Calculated properties

Formula; Space group; Theory; Result
Rh4FeCuO8; F-43m, no. 216; r²SCAN+U; "largest atom-resolved magnetic moment 3.74 Bohr magnetons; Js 0.38 T; min(E_non-FM) − EFM 3.7 meV per magnetic atom"
YZr2NbFe8; P-4m2; r²SCAN+rVV10; "largest atom-resolved magnetic moment 2.51 Bohr magnetons; Js 0.95 T; magnitude of the spin polarization at the Fermi level 18 %"
WMnSiS6; P21/m, no. 11; r²SCAN+rVV10; "largest atom-resolved magnetic moment 2.83 Bohr magnetons; Js 0.00 T; min(E_non-FM) − EFM -25 meV per magnetic atom"
Co7K7O16; P-4, no. 81; r²SCAN+U; "largest atom-resolved magnetic moment 2.83 Bohr magnetons; Js 0.19 T; min(E_non-FM) − EFM -302 meV per magnetic atom"